According to DFT-LDA, the V_In^{×} defect in Ca5Cu2In (Fmmm) (32-atom cell, from the pure elements) (remark: doubtful: it includes the strain energy of another functional's geometry) has an energy of formation of 1.92 eV.

At the r2SCAN meta-GGA level, the V_Ba^{×} defect in BaAuIn2Si (I4mm) (25-atom cell, from the pure elements) (remark: doubtful) shows an energy of formation of 3.48 eV.

At the rev-vdW-DF2 level, a neutral H interstitial in TiNb2Al2 (P4/mbm) (30-atom cell, from the pure elements) (remark: doubtful: it includes the strain energy of another functional's geometry) shows an energy of formation of -0.96 eV.

According to rVV10, a neutral S-on-Se antisite (site 3 of 3) in Ga8Se3S5 (P3m1) (48-atom cell, from the pure elements) has an energy of formation of -0.45 eV.

At the PET-OMat-S (machine-learned potential) level, the Cu_As^{×} defect in CaCuAs (I41md) (30-atom cell, from the pure elements) shows an energy of formation of 2.56 eV.

At the HSE06 hybrid DFT level, the V_Cu^{×} defect in Y2CuGeBi (P63/mmc) (30-atom cell, from the pure elements) (remark: doubtful: it includes the strain energy of another functional's geometry) shows an energy of formation of 0.97 eV.

According to DFT (PBEsol), the H_i^{×} defect in NiAuTe4 (P2/m) (24-atom cell, from the pure elements) has an energy of formation of 0.59 eV.

At the SCAN+rVV10 level, the V_Ag^{×} defect in La2AgAl7 (P4mm) (40-atom cell, from the pure elements) (remark: doubtful: it includes the strain energy of another functional's geometry) shows an energy of formation of 1.59 eV.

At the r2SCAN meta-GGA level, the Cu_Mn^{×} defect in CuMnTe2 (P-4m2) (32-atom cell, from the pure elements) shows an energy of formation of 1.23 eV.

At the PET-OMat-S (machine-learned potential) level, the V_Ga^{×} defect in Ti5InGa2 (I4/mcm) (32-atom cell, from the pure elements) shows an energy of formation of 2.57 eV.

At the DFT-LDA level, a neutral Se-on-S antisite (site 2 of 2) in Mg3S2Se (Cc) (72-atom cell, from the pure elements) (remark: doubtful: the cell isn't fully relaxed) shows an energy of formation of 0.54 eV.

According to DFT (PBEsol), the V_Ge^{×} defect in SnCo3Ge2 (P6/mmm) (36-atom cell, from the pure elements) has an energy of formation of 3.08 eV.

At the DFT (PBEsol) level, a neutral Ga-on-P antisite in In2Ga2PAs3 (P3m1) (32-atom cell, from the pure elements) (remark: doubtful) shows an energy of formation of 1.56 eV.

According to r2SCAN meta-GGA, a neutral Al vacancy (site 2 of 4) in Ga3Al5As8 (Cm) (32-atom cell, from the pure elements) has an energy of formation of 4.35 eV.

According to HSE06 hybrid DFT, the F_i^{×} defect in CsSnGaF6 (P1) (27-atom cell, from the pure elements) (remark: doubtful: it includes the strain energy of another functional's geometry) has an energy of formation of -1.78 eV.

According to HSE06 hybrid DFT, a neutral Co-on-Pt antisite (5-fold site) in Ca2CoPt3Si4 (P-4m2) (30-atom cell, from the pure elements) (remark: doubtful: it includes the strain energy of another functional's geometry) has an energy of formation of 1.56 eV.

At the r2SCAN meta-GGA level, the H_i^{×} defect in Sr2La4Sn3O2 (I4/mmm) (33-atom cell, from the pure elements) shows an energy of formation of 0.22 eV.

According to MACE-MPA-0 (machine-learned potential), neutral antisite vanadium on the Ta sublattice in TaVPt6 (P4/mmm) (32-atom cell, from the pure elements) has an energy of formation of 0.72 eV.

According to r2SCAN+rVV10, the H_i^{×} defect in Nb2Mo3 (P4/mmm) (40-atom cell, Mo-rich) (remark: doubtful: it includes the strain energy of another functional's geometry) has an energy of formation of -0.16 eV.

At the TM level, a neutral Pd-on-Ni antisite in ScPdNi4 (F-43m) (24-atom cell, from the pure elements) (remark: doubtful: it includes the strain energy of another functional's geometry) shows an energy of formation of 0.12 eV.

According to vdW-DF-cx, the V_Br^{×} defect (site 1 of 2) in InTaOBr4 (P1) (28-atom cell, from the pure elements) (remark: doubtful: it includes the strain energy of another functional's geometry) has an energy of formation of 3.15 eV.

According to HSE06 hybrid DFT, the V_Nb^{×} defect (8-fold site) in Nb3Ru5B2 (P4/mbm) (40-atom cell, from the pure elements) (remark: doubtful: it includes the strain energy of another functional's geometry) has an energy of formation of 4.15 eV.

According to PET-OMat-S (machine-learned potential), the Vac_Mo^{×} defect in VMo (Fd-3m) (32-atom cell, V-rich) has an energy of formation of 3.39 eV.

According to r2SCAN meta-GGA, the V_Y^{×} defect in SrYGa (P4/nmm) (24-atom cell, from the pure elements) has an energy of formation of 2.44 eV.

According to SCAN, the V_O^{×} defect (4-fold site) in CaMgTi2O6 (R3) (40-atom cell, from the pure elements) (remark: doubtful: it includes the strain energy of another functional's geometry) has an energy of formation of 6.17 eV.

According to DFT (PBEsol), the V_Br^{×} defect in Cs2ZrCl4Br2 (C2/m) (36-atom cell, from the pure elements) has an energy of formation of 3.21 eV.

According to N12, the V_Si^{×} defect (next to 2 C and 2 Ge) in SnSi7C2Ge6 (Imm2) (32-atom cell, from the pure elements) (remark: doubtful: it includes the strain energy of another functional's geometry) has an energy of formation of -0.35 eV.

At the r2SCAN meta-GGA level, the V_N^{×} defect (next to 1 Ge) in Sn3GeSi2N8 (R3m) (28-atom cell, from the pure elements) shows an energy of formation of 2.06 eV.

According to r2SCAN meta-GGA, the V_Sr^{×} defect in SrCaAg2 (Pmma) (32-atom cell, from the pure elements) has an energy of formation of 2.02 eV.

According to DFT-LDA, the V_Ir^{×} defect in Sc2IrNi3 (R-3m) (24-atom cell, from the pure elements) (remark: doubtful: it includes the strain energy of another functional's geometry) has an energy of formation of 3.71 eV.

At the PET-MAD-S 1.6 (machine-learned potential) level, the V_B^{×} defect in In2BPAs2 (Imm2) (30-atom cell, from the pure elements) shows an energy of formation of -0.28 eV.

At the r2SCAN meta-GGA level, the Y_Zn^{×} defect in YRuZn4 (F-43m) (24-atom cell, from the pure elements) shows an energy of formation of 1.84 eV.